Calculated properties

LAK on r2SCAN geometries gives a Ga atom (bonded to 4 O; to 5 O without the defect; 3.23 Å from the defect) at two interstitial H from a split H2 (charge 0; as one H on metal and a hydroxyl; the metals nearest to either H are Zn at 1.6 Å, Ga at 2.5 Å, Zn at 2.5 Å, Ga at 3.2 Å and In at 3.7 Å) in amorphous InGaZnO4 of low density (4.75 g/cm³) (remark: such values missed their lab check; a learned potential made the glass) a quadrupole coupling C_Q of ⁷¹Ga of -27.5 MHz.
r²SCAN gives a Ga atom (bonded to 4 O; 3.57 Å from the defect) at an O vacancy holding one H (charge +1; as H on metal; the missing O was bonded to 1 Ga and 3 Zn; nearest metals Ga at 1.8 Å, Zn at 2.1 Å, Zn at 2.6 Å, Zn at 2.8 Å and Ga at 3.2 Å) in a-Ga-Zn-O (cation ratio Ga:Zn = 1:5) (remark: such values missed their lab check; a learned potential made the glass; the sign means little, as η is near 1) a quadrupole coupling C_Q of ⁷¹Ga of 12.6 MHz and a field-gradient asymmetry η of 0.98.
transition-state theory on r2SCAN+rVV10 predicts that the reaction Si-CH3 + H2S → Si-SH + CH4 of one molecule with one Si-CH3 bond in porous organosilicate glass (SiCOH) with two methyl groups to three Si (modelled as Si27C18O45H54) (at one 1.84 Å bond picked for a low transition state, with the attacked Si bonded to 3 O and 1 C, and the leaving C to 3 H and 1 Si at angles of 111°, 111° and 111° to the bond) (remark: not checked against measurements; the glass is a bond-switching model; may be several orders of magnitude too high; no tunnelling or back reaction) has a log10 of the rate constant in s⁻¹ (once the molecule is beside the bond, 25 °C) of -29.5 and a log10 of the rate per bond in s⁻¹ (in equilibrium with the gas at 1 bar, 25 °C) of -30.4.
r²SCAN gives a beryllium–scandium defect pair (Be_Al–Sc_Al) in wurtzite AlN (space group P63mc) (charge -1) a Bader charge of N (one atom 1.2 Å from the defect's centre) of -2.23 e, a Bader charge of N (one atom 1.9 Å from the defect's centre) of -2.38 e, a Bader charge of N (mean over 2 atoms 2.7 Å from the defect's centre) of -2.26 e, a Bader charge of Al (mean over 4 atoms 2.7 Å from the defect's centre) of 2.40 e, a Bader charge of N (mean over 2 atoms 2.9 Å from the defect's centre) of -2.40 e and a Bader charge of N (one atom 3.4 Å from the defect's centre) of -2.28 e.
r²SCAN predicts that the F-43m phase of BP with Ge-for-P substitution at 3.12% of the P positions (doping level 1.3×10²¹ cm⁻³) (periodic array of neutral dopants, at the undoped r2SCAN lattice, no spin-orbit coupling) (remark: not checked against measurements) has a number of free holes per dopant of 1.
r2SCAN + harmonic transition-state theory predicts that I_i migration in Si1 Ti1 (space group Pnma) (at rest I takes a site of Si and pushes that atom out, in the fastest direction, along [100], under 1 bar of I2, as if the solution stayed dilute and no compound formed) (remark: not checked against measurements; the lowest interstitial has a host atom off its site, which may take a high barrier to reach; in the undisturbed crystal it would dissolve less, bind to vacancies much more strongly and perhaps move faster; the small cell strains the interstitial, raising its energy; the small cell strains the saddle, raising its energy; one saddle of the network is mostly a move of host atoms, with an assumed prefactor) has a log10 of the permeability in atoms/(m s) (100 °C) of -123.0, a log10 of the permeability in atoms/(m s) (400 °C) of -60.4 and a log10 of the permeability in atoms/(m s) (800 °C) of -31.4.
r2SCAN-D4/SMD//B3LYP-D4 gives the aqueous cleavage of the Si-O bond of SiH(CH3)2-OSiH3 (a cluster model of a silylated oxide or low-k film) by HF (3 further explicit waters, etchant at 1 mol/L, associative path) (remark: this method missed its lab check; in ωB97M-V/SMD it lies below a neighboring minimum, so is no barrier from that side) a Gibbs energy of the first transition state relative to the separated reactants (Si-F forms and 2 H transfers, 25 °C) of 73.2 kJ/mol.
r2SCAN on HSE06 geometries predicts that Cl on O's site next to Hf on Al's site in α-Al2O3 (space group R-3c) (charge +1, spin 1/2, about C1 symmetry, nucleus: O with 3 Al at 1.83 to 1.95 Å and 1 Hf at 2.08 Å, 2.08 Å from the atom with the most spin) has a quadrupole coupling eQVzz/h of ¹⁷O of -2.46 MHz and a net spin on the atom (in its Voronoi cell) of 0.065 electrons.
r²SCAN gives GaSb (space group F-43m) (in compression along [100], other stresses relaxed) a stiffness of the softest long-wavelength acoustic wave (at 14% compressive strain) of 8.4 GPa.
LAK with a full core hole on r2SCAN geometries gives an O atom (of a hydroxyl; neighbours Zn at 2.03 Å (which has 5 O), Zn at 2.20 Å (4 O), In at 2.28 Å (5 O); H at 0.968 Å; 0.97 Å from the defect) at interstitial H (charge +1; as a hydroxyl; nearest metals Zn at 2.5 Å, Zn at 2.6 Å, In at 2.8 Å, In at 2.8 Å and In at 3.2 Å) in amorphous In-Ga-Zn-O (In:Ga:Zn = 2:1:2) (remark: such values missed their lab check; a learned potential made the glass; includes a lasting rearrangement of the glass) a shift of the onset of the O K-edge absorption (relative to the same atom without the defect) of 1.11 eV and a shift of the centroid of the O K-edge absorption (relative to the same atom without the defect) of 0.61 eV.
TASK predicts that an O vacancy near the interface of amorphous Al2O3 on β-Ga2O3(-201) (3.1 Å into the amorphous Al2O3 from interface 1) (remark: one site in one model; a metastable level in HSE06; the same calculation in HSE06 missed its lab check) has a transition level above valence band of β-Ga2O3 (+1/0) of 3.80 eV.
PBEsol on rescaled r2SCAN geometries gives a freestanding NW (wire axis ∥ [100], D = 0.94 nm) of Al1 Cu3 (space group Pmmn) (with the a axis shorter than b, 24 atoms per repeat, as Al6Cu18, 300 K, current along the wire) (remark: not checked against measurements) a ballistic conductance of 8.56 G₀, a ballistic conductance per cross-sectional area of 0.966 ×10¹⁵ S/m², a ratio to the bulk's ballistic conductance per area of 0.915 and a ratio to the bulk's conductivity (at the same constant relaxation time) of 0.829.